Computed values

According to r2SCAN+rVV10, aniline adsorbed on bare Ru(0001) (1.01 nm² cell) has an adsorption energy of the intact molecule, negative when bound of -3.48 eV.